{"compound": "MgZnSe2", "space_group": "P4/mmm", "system": "+2.25% shear strain between [110] and [001]", "method": "DFT-PBE", "mean distance to the nearest neighbour [Å]": 2.721, "shortest distance from Zn to its first shell of neighbours [Å]": 2.721, "longest distance from Zn to its first shell of neighbours [Å]": 2.723}
{"compound": "Mg2GeSiN4", "space_group": "Pc", "system": "+3.6% uniaxial strain along [100], other dimensions held", "method": "DFT-PBEsol", "mean distance to the nearest neighbour [Å]": 1.862, "shortest distance from N to its first shell of neighbours [Å]": 1.760, "longest distance from N to its first shell of neighbours [Å]": 2.162}
{"compound": "Ba8NBi4F", "space_group": "C2/m", "system": "+1% uniaxial strain along [001], other dimensions held", "method": "DFT (LDA)", "mean distance to the nearest neighbour [Å]": 2.993, "shortest distance from Bi to its first shell of neighbours [Å]": 3.394, "longest distance from Bi to its first shell of neighbours [Å]": 3.870}
{"compound": "ZnSiS3", "space_group": "Cc", "system": "+3% uniaxial strain along [001], other dimensions held", "method": "DFT-PBEsol", "mean distance to the nearest neighbour [Å]": 2.143, "shortest distance from S to its first shell of neighbours [Å]": 2.050, "longest distance from S to its first shell of neighbours [Å]": 2.444}
{"compound": "Hf3Zr2N5", "space_group": "R-3m", "system": "on the lattice of Hf3Ti2N5", "method": "DFT-PBEsol", "mean distance to the nearest neighbour [Å]": 2.180, "mean distance from the Zr site to its 6 nearest neighbours [Å]": 2.221}
{"compound": "LiSc2Ga2", "space_group": "P4/mbm", "system": "+2.4% biaxial strain in the (100) plane, other dimensions held", "method": "DFT-r2SCAN", "mean distance to the nearest neighbour [Å]": 2.747, "shortest distance from Sc to its first shell of neighbours [Å]": 2.870, "longest distance from Sc to its first shell of neighbours [Å]": 3.681}
{"compound": "CoPd2Ni", "space_group": "P4/mmm", "system": "+3% biaxial strain in the (110) plane, other dimensions held", "method": "DFT-PBE", "mean distance to the nearest neighbour [Å]": 2.696, "shortest distance from Co to its first shell of neighbours [Å]": 2.696, "longest distance from Co to its first shell of neighbours [Å]": 2.784}
{"compound": "Mg2SnBr6", "system": "atomically thin sheet, -1.6% biaxial strain in its plane", "method": "DFT-PBEsol", "mean distance to the nearest neighbour [Å]": 2.695, "height between the outermost atoms [Å]": 3.368, "shortest distance from Sn to its first shell of neighbours [Å]": 2.940, "longest distance from Sn to its first shell of neighbours [Å]": 2.940}
{"compound": "Sn3Si5", "space_group": "P-43m", "system": "on the lattice of Si5Ge3", "method": "DFT-PBEsol", "mean distance to the nearest neighbour [Å]": 2.321, "mean distance from the Sn site to its 4 nearest neighbours [Å]": 2.435}
{"compound": "scandium tantalate", "space_group": "P2/c", "system": "on the lattice of YTaO4", "method": "DFT-PBE", "mean distance to the nearest neighbour [Å]": 2.005, "mean distance from the Sc site to its 8 nearest neighbours [Å]": 2.447}
{"compound": "Pt3Se4Te2", "system": "atomically thin sheet, +2% biaxial strain in its plane", "method": "DFT-PBEsol", "mean distance to the nearest neighbour [Å]": 2.583, "height between the outermost atoms [Å]": 12.19, "shortest distance from Te to its first shell of neighbours [Å]": 2.626, "longest distance from Te to its first shell of neighbours [Å]": 2.642}
{"compound": "EuZn3", "space_group": "Fm-3m", "system": "on the lattice of EuAu3", "method": "DFT-PBEsol", "mean distance to the nearest neighbour [Å]": 2.979, "mean distance from the Zn site to its 8 nearest neighbours [Å]": 2.979}
{"compound": "TiNbRu2", "space_group": "Pmma", "system": "+2% biaxial strain in the (001) plane, other dimensions held", "method": "DFT-PBE", "mean distance to the nearest neighbour [Å]": 2.679, "shortest distance from Ru to its first shell of neighbours [Å]": 2.644, "longest distance from Ru to its first shell of neighbours [Å]": 3.141}
{"compound": "phosphorus pentaselenide", "space_group": "Fdd2", "system": "+2.4% biaxial strain in the (100) plane, other dimensions held", "method": "DFT-PBEsol", "mean distance to the nearest neighbour [Å]": 2.169, "shortest distance from Se to its first shell of neighbours [Å]": 2.071, "longest distance from Se to its first shell of neighbours [Å]": 2.350}
{"compound": "monoclinic GaAlO3", "system": "+3.6% biaxial strain in the (010) plane, other dimensions held", "method": "DFT-PBE", "mean distance to the nearest neighbour [Å]": 1.851, "shortest distance from Al to its first shell of neighbours [Å]": 1.791, "longest distance from Al to its first shell of neighbours [Å]": 1.870}
{"compound": "Hf2S3O", "space_group": "P21", "system": "+2.4% biaxial strain in the (001) plane, other dimensions held", "method": "DFT-PBE", "mean distance to the nearest neighbour [Å]": 2.310, "shortest distance from O to its first shell of neighbours [Å]": 2.114, "longest distance from O to its first shell of neighbours [Å]": 2.135}
{"compound": "MgZnO2", "space_group": "Pmc21", "system": "on the lattice of CdZnO2", "method": "DFT-PBEsol", "mean distance to the nearest neighbour [Å]": 2.072, "mean distance from the Mg site to its 4 nearest neighbours [Å]": 2.084}
{"compound": "MgMnGe", "space_group": "P4/nmm", "system": "-2.25% uniaxial strain along [001], other dimensions held", "method": "DFT-PBE", "mean distance to the nearest neighbour [Å]": 2.560, "shortest distance from Mn to its first shell of neighbours [Å]": 2.475, "longest distance from Mn to its first shell of neighbours [Å]": 2.860}
{"compound": "PtPdSi", "space_group": "Amm2", "system": "+1.6% biaxial strain in the (001) plane, other dimensions held", "method": "DFT-PBEsol", "mean distance to the nearest neighbour [Å]": 2.454, "shortest distance from Pd to its first shell of neighbours [Å]": 2.400, "longest distance from Pd to its first shell of neighbours [Å]": 2.882}
{"compound": "Cu2InScO4", "space_group": "P-3m1", "system": "on the lattice of Cu2InAlO4", "method": "DFT-PBE", "mean distance to the nearest neighbour [Å]": 1.885, "mean distance from the Sc site to its 6 nearest neighbours [Å]": 2.075}
{"compound": "NiMo", "space_group": "P-6m2", "system": "on the lattice of NiFe", "method": "DFT-PBEsol", "mean distance to the nearest neighbour [Å]": 2.473, "mean distance from the Mo site to its 12 nearest neighbours [Å]": 2.477}
{"compound": "WMoN", "space_group": "Imma", "system": "+1.5% shear strain between [100] and [001]", "method": "DFT-PBEsol", "mean distance to the nearest neighbour [Å]": 2.102, "shortest distance from W to its first shell of neighbours [Å]": 2.099, "longest distance from W to its first shell of neighbours [Å]": 2.109}
{"compound": "gallium(II) telluride", "system": "atomically thin sheet, +6% uniaxial strain in its plane, at right angles to a shortest lattice vector, other dimensions held", "method": "DFT-PBE", "mean distance to the nearest neighbour [Å]": 2.603, "height between the outermost atoms [Å]": 4.911, "shortest distance from Ga to its first shell of neighbours [Å]": 2.479, "longest distance from Ga to its first shell of neighbours [Å]": 2.776}
{"compound": "CoSi2", "space_group": "P-3m1", "system": "on the lattice of CoGe2", "method": "DFT-PBE", "mean distance to the nearest neighbour [Å]": 2.428, "mean distance from the Si site to its 3 nearest neighbours [Å]": 2.428}